DFT results

Bi2Sb2SeSTe4 [P2/m] by SCAN+rVV10 => energy of mixing from BiSbSeTe2 and BiSbSTe2 in the P2/m structure 3.289 meV/atom